Q: What does LAK on r²SCAN geometries give for an O atom (bonded to 2 In and 2 Zn; 2.68 Å from the defect) at an O vacancy holding one H (charge -1; as H on metal; the missing O was bonded to 1 In, 1 Ga and 1 Zn; nearest metals In at 1.5 Å, Ga at 1.7 Å, Zn at 1.9 Å, Zn at 3.4 Å and Zn at 3.4 Å) in underdense amorphous InGaZnO4 of density 5.24 g/cm³ (remark: such values missed their lab check; a learned potential made the glass; metals trap two of the electrons, and in HSE06 such forms are almost never as stable as charge +1)?
A: The ¹⁷O NMR quadrupolar coupling parameter C_Q is 1.73 MHz.

Task: estimate the HSE06 on r²SCAN geometries result for an O atom (bonded to 2 Ga and 2 Zn at 1.90 to 2.12 Å) in a-GaZnO (Ga:Zn = 2:1) (defect-free, quenched sample 1) (remark: such values missed their lab check; a learned potential made the glass).
Answer: ¹⁷O NMR quadrupolar coupling parameter C_Q -2.43 MHz

Q: What does LAK on r²SCAN geometries give for an O atom (bonded to 1 In and 3 Zn; 3.58 Å from the defect) at interstitial H (charge -1; as a hydroxyl; nearest metals Zn at 2.3 Å, Zn at 2.3 Å, Zn at 2.5 Å, In at 2.6 Å and Ga at 2.7 Å) in amorphous In-Ga-Zn oxide (In:Ga:Zn = 5:1:6) (remark: such values missed their lab check; a learned potential made the glass; it may ionize in a larger cell; metals trap two of the electrons, and in HSE06 such forms are almost never as stable as charge +1; includes a lasting rearrangement of the glass)?
A: The ¹⁷O NMR quadrupolar coupling parameter C_Q is -2.18 MHz.

Q: What does LAK on r²SCAN geometries give for an O atom (bonded to 4 In; 2.97 Å from the defect) at an O vacancy (charge 0; the missing O was bonded to 1 In and 2 Ga; nearest metals Ga at 2.0 Å, In at 2.0 Å, Ga at 2.7 Å, Ga at 3.2 Å and In at 3.5 Å) in a-InGaO (In:Ga = 3:1) (remark: such values missed their lab check; a learned potential made the glass)?
A: The ¹⁷O NMR quadrupolar coupling parameter C_Q is 3.06 MHz.

Q: What does r2SCAN meta-GGA give for an O atom (bonded to 2 In, 1 Ga and 1 Zn; to 1 In, 1 Ga and 1 Zn without the defect; 3.49 Å from the defect) at interstitial H (charge +1; as a hydroxyl; nearest metals Zn at 2.5 Å, Zn at 2.7 Å, Ga at 2.8 Å, In at 2.8 Å and In at 2.9 Å) in a-InGaZnO (In:Ga:Zn = 2:2:1) (remark: such values missed their lab check; a learned potential made the glass)?
A: The ¹⁷O NMR quadrupolar coupling parameter C_Q is -2.83 MHz and the quadrupole asymmetry parameter η is 0.64.

Q: What does r2SCAN meta-GGA give for an O atom (bonded to 3 In; 2.73 Å from the defect) at an O vacancy holding two H (charge 0; as two H on metals; the missing O was bonded to 4 In; nearest metals In at 2.2 Å, In at 2.2 Å, In at 2.2 Å, In at 2.3 Å and In at 3.7 Å) in a-InGaZnO (In:Ga:Zn = 4:1:1) (remark: such values missed their lab check; a learned potential made the glass; includes a lasting rearrangement of the glass)?
A: The ¹⁷O NMR quadrupolar coupling parameter C_Q is 5.10 MHz and the quadrupole asymmetry parameter η is 0.56.

Q: What does r2SCAN meta-GGA give for an O atom (bonded to 3 In and 1 Zn; 2.80 Å from the defect) at an O vacancy (charge 0; the missing O was bonded to 4 In; nearest metals In at 1.7 Å, In at 1.9 Å, In at 2.1 Å, In at 2.6 Å and Zn at 3.2 Å) in a-InGaZnO (In:Ga:Zn = 5:1:3) (remark: such values missed their lab check; a learned potential made the glass; it may ionize in a larger cell)?
A: The ¹⁷O NMR quadrupolar coupling parameter C_Q is 2.38 MHz and the quadrupole asymmetry parameter η is 0.25.

Q: What does r2SCAN meta-GGA give for an O atom (bonded to 2 In and 1 Zn; to 2 In and 2 Zn without the defect; 3.03 Å from the defect) at interstitial H (charge -1; as a hydroxyl; nearest metals In at 2.5 Å, In at 2.6 Å, In at 2.8 Å, Zn at 2.8 Å and Ga at 3.0 Å) in a-InGaZnO (In:Ga:Zn = 1:1:2) (remark: such values missed their lab check; a learned potential made the glass; metals trap two of the electrons, and in HSE06 such forms are almost never as stable as charge +1; includes a lasting rearrangement of the glass; the sign means little, as η is near 1)?
A: The ¹⁷O NMR quadrupolar coupling parameter C_Q is -2.05 MHz and the quadrupole asymmetry parameter η is 0.94.

Task: estimate the LAK on r²SCAN geometries result for an O atom (bonded to 3 In; 3.03 Å from the defect) at an O vacancy holding one H (charge +1; as H on metal; the missing O was bonded to 3 In; nearest metals In at 1.9 Å, In at 2.0 Å, In at 2.9 Å, In at 3.6 Å and In at 3.7 Å) in In2O3 in the amorphous phase (remark: such values missed their lab check; a learned potential made the glass).
Answer: ¹⁷O NMR quadrupolar coupling parameter C_Q 4.33 MHz

Task: estimate the HSE06 on r²SCAN geometries result for an O atom (bonded to 1 In, 1 Ga and 2 Zn; 2.92 Å from the defect) at an O vacancy holding one H (charge +1; as H on metal; the missing O was bonded to 2 In and 1 Zn; nearest metals In at 1.8 Å, Zn at 1.9 Å, In at 2.1 Å, In at 3.3 Å and Zn at 3.4 Å) in a-InGaZnO (In:Ga:Zn = 3:1:1) (remark: such values missed their lab check; a learned potential made the glass; includes a lasting rearrangement of the glass).
Answer: ¹⁷O NMR quadrupolar coupling parameter C_Q -3.57 MHz

Q: What does r2SCAN meta-GGA give for an O atom (bonded to 3 In and 1 Ga; 3.08 Å from the defect) at an O vacancy holding one H (charge -1; as H on metal; the missing O was bonded to 2 In, 1 Ga and 1 Zn; nearest metals Ga at 1.9 Å, Zn at 1.9 Å, In at 2.1 Å, In at 2.3 Å and In at 3.7 Å) in a-InGaZnO (In:Ga:Zn = 3:1:2) (remark: such values missed their lab check; a learned potential made the glass; metals trap two of the electrons, and in HSE06 such forms are almost never as stable as charge +1; the sign means little, as η is near 1)?
A: The ¹⁷O NMR quadrupolar coupling parameter C_Q is 3.18 MHz and the quadrupole asymmetry parameter η is 0.97.

Task: estimate the r²SCAN with semicore states result for an O atom (bonded to 3 In and 1 Zn at 1.95 to 2.16 Å) in a-InZnO (In:Zn = 1:1) (defect-free, quenched sample 3) (remark: such values missed their lab check; a learned potential made the glass; the sign means little, as η is near 1).
Answer: ¹⁷O NMR quadrupolar coupling parameter C_Q 1.56 MHz

Task: estimate the r2SCAN meta-GGA result for an O atom (bonded to 3 In; 3.86 Å from the defect) at interstitial H (charge -1; as a hydroxyl; nearest metals Zn at 2.4 Å, Zn at 2.5 Å, In at 2.6 Å, In at 2.8 Å and In at 3.0 Å) in amorphous In-Ga-Zn oxide (In:Ga:Zn = 2:1:1) (remark: such values missed their lab check; a learned potential made the glass; metals trap two of the electrons, and in HSE06 such forms are almost never as stable as charge +1).
Answer: ¹⁷O NMR quadrupolar coupling parameter C_Q 4.53 MHz and quadrupole asymmetry parameter η 0.41

Q: What does r2SCAN meta-GGA give for an O atom (bonded to 2 In and 2 Ga; 3.90 Å from the defect) at interstitial H (charge +1; as a hydroxyl; nearest metals In at 2.4 Å, Ga at 2.5 Å, In at 2.6 Å, Ga at 3.0 Å and Ga at 3.4 Å) in a-InGaO (In:Ga = 1:5) (remark: such values missed their lab check; a learned potential made the glass)?
A: The ¹⁷O NMR quadrupolar coupling parameter C_Q is 2.71 MHz and the quadrupole asymmetry parameter η is 0.19.

Q: What does r2SCAN meta-GGA give for an O atom (bonded to 2 In and 2 Zn; 3.35 Å from the defect) at interstitial H (charge +1; as a hydroxyl; nearest metals Ga at 2.3 Å, Zn at 2.4 Å, Ga at 2.5 Å, Ga at 2.9 Å and In at 3.3 Å) in a-InGaZnO (In:Ga:Zn = 2:1:2) (remark: such values missed their lab check; a learned potential made the glass; includes a lasting rearrangement of the glass)?
A: The ¹⁷O NMR quadrupolar coupling parameter C_Q is -2.54 MHz and the quadrupole asymmetry parameter η is 0.64.

Task: estimate the LAK on r²SCAN geometries result for an O atom (bonded to 1 Ga and 2 Zn; 3.77 Å from the defect) at interstitial H (charge +1; as a hydroxyl; nearest metals Zn at 2.2 Å, Zn at 2.6 Å, In at 2.6 Å, In at 2.7 Å and In at 2.8 Å) in a-InGaZnO (In:Ga:Zn = 4:2:3) (remark: such values missed their lab check; a learned potential made the glass).
Answer: ¹⁷O NMR quadrupolar coupling parameter C_Q 3.23 MHz

Task: estimate the r2SCAN meta-GGA result for an O atom (of a hydroxyl; neighbours In at 2.17 Å (which has 5 O), In at 2.20 Å (6 O), In at 2.31 Å (6 O); H at 0.971 Å; 0.97 Å from the defect) at interstitial H (charge -1; as a hydroxyl; nearest metals In at 2.5 Å, In at 2.6 Å, In at 2.8 Å, In at 2.8 Å and Zn at 3.4 Å) in a-InGaZnO (In:Ga:Zn = 10:1:1) (remark: such values missed their lab check; a learned potential made the glass; it may ionize in a larger cell; metals trap two of the electrons, and in HSE06 such forms are almost never as stable as charge +1).
Answer: ¹⁷O NMR quadrupolar coupling parameter C_Q -6.61 MHz and quadrupole asymmetry parameter η 0.17

Task: estimate the HSE06 on r²SCAN geometries result for an O atom (bonded to 1 In and 3 Zn; 3.14 Å from the defect) at interstitial H (charge +1; as a hydroxyl; nearest metals Zn at 2.3 Å, In at 2.6 Å, In at 2.8 Å, In at 2.9 Å and Zn at 3.2 Å) in a-InZnO (In:Zn = 1:2) (remark: such values missed their lab check; a learned potential made the glass).
Answer: ¹⁷O NMR quadrupolar coupling parameter C_Q 2.69 MHz

Task: estimate the LAK on r²SCAN geometries result for an O atom (bonded to 1 Ga and 2 Zn at 1.83 to 2.07 Å) in a-InGaZnO (In:Ga:Zn = 1:3:6) (defect-free, quenched sample 4) (remark: such values missed their lab check; a learned potential made the glass).
Answer: ¹⁷O NMR quadrupolar coupling parameter C_Q -3.80 MHz

Q: What does LAK on r²SCAN geometries give for an O atom (bonded to 1 In, 1 Ga and 2 Zn; 2.94 Å from the defect) at interstitial H (charge -1; as H on metal; nearest metals Zn at 1.6 Å, Ga at 2.2 Å, Zn at 2.7 Å, Ga at 2.9 Å and In at 3.0 Å) in amorphous In-Ga-Zn oxide (In:Ga:Zn = 1:3:2) (remark: such values missed their lab check; a learned potential made the glass; usually not the lowest form at this charge)?
A: The ¹⁷O NMR quadrupolar coupling parameter C_Q is 2.65 MHz.

Task: estimate the r2SCAN meta-GGA result for an O atom (bonded to 3 In and 1 Ga; 2.66 Å from the defect) at an O vacancy (charge +2; the missing O was bonded to 3 In; nearest metals In at 1.9 Å, In at 2.3 Å, In at 2.4 Å, In at 3.1 Å and Ga at 3.2 Å) in a-InGaO (In:Ga = 1:1) (remark: such values missed their lab check; a learned potential made the glass).
Answer: ¹⁷O NMR quadrupolar coupling parameter C_Q 1.42 MHz and quadrupole asymmetry parameter η 0.40

Task: estimate the LAK on r²SCAN geometries result for an O atom (bonded to 3 Ga; 3.19 Å from the defect) at an O vacancy holding two H (charge +2; as one H on metal and a hydroxyl; the missing O was bonded to 2 Ga and 1 Zn; nearest metals Ga at 1.7 Å, Ga at 2.1 Å, Zn at 2.2 Å, Zn at 3.3 Å and Zn at 3.5 Å) in a-GaZnO (Ga:Zn = 1:1) (remark: such values missed their lab check; a learned potential made the glass).
Answer: ¹⁷O NMR quadrupolar coupling parameter C_Q 4.92 MHz

Task: estimate the r2SCAN meta-GGA result for an O atom (bonded to 2 In and 2 Zn at 2.01 to 2.26 Å) in a-InZnO (In:Zn = 2:1) (defect-free, quenched sample 2) (remark: such values missed their lab check; a learned potential made the glass; the sign means little, as η is near 1).
Answer: ¹⁷O NMR quadrupolar coupling parameter C_Q -2.46 MHz and quadrupole asymmetry parameter η 0.92

Q: What does r2SCAN meta-GGA give for an O atom (bonded to 2 In and 2 Ga; 3.06 Å from the defect) at interstitial H (charge +1; as a hydroxyl; nearest metals In at 2.4 Å, In at 2.6 Å, Ga at 2.6 Å, Ga at 2.6 Å and Zn at 2.7 Å) in a-InGaZnO (In:Ga:Zn = 3:2:1) (remark: such values missed their lab check; a learned potential made the glass)?
A: The ¹⁷O NMR quadrupolar coupling parameter C_Q is 3.32 MHz and the quadrupole asymmetry parameter η is 0.66.